Crystal & Symmetry & Theory & Mean atomic volume [Å3/atom] \\
\hline
Pd3TeS3Se2 & P3m1 & r2SCAN+rVV10+SOC & 19.1 \\